## chlorinated alpha-Al2O3 (0001) with 5.1 terminal Cl per nm² plus 5.1 bridging OH per nm², surface O atom (bonded to 3 Al, and to Si of the adsorbate; 2.6 Å below the adsorbate-free surface's top heavy atom) beside the adsorbed product of the step O-H* + SiH2(NEt2)2 → O-SiH2(NEt2)* + HNEt2, adsorbed at a surface density of 0.73 × 10¹⁴ per cm²
r2SCAN ΔSCF on r2SCAN+rVV10 geometries results
remark: its lab check passed, but had no case like this; the product may have lower forms
core-level O 1s binding energy (from the vacuum level of the adsorbate-free surface, calibrated to one measured line): 538.88 eV
core-level O 1s binding-energy shift (relative to the substrate's own line): 0.76 eV
initial-state part of the O 1s shift (relative to the substrate's own line): 1.00 eV
final-state (screening) part of the O 1s shift (relative to the substrate's own line): -0.24 eV